Calculated properties

La3CuSiS7 (P63) by r2SCAN → nearest neighbours (Si–S) 2.10 Å, nearest neighbours (Cu–S) 2.25 Å, nearest neighbours (La–S) 2.88 Å
ZrS2 (zirconium disulphide) (P63mc) by r2SCAN+rVV10 → nearest neighbours (Zr–S) 2.57 Å
Sr5P3F (P63/mcm) by r2SCAN+rVV10 → nearest neighbours (Sr–F) 2.76 Å, nearest neighbours (Sr–P) 3.00 Å
P2S7 (P-1) by r2SCAN+rVV10 → nearest neighbours (P–S) 1.92 Å, nearest neighbours (S–S) 2.05 Å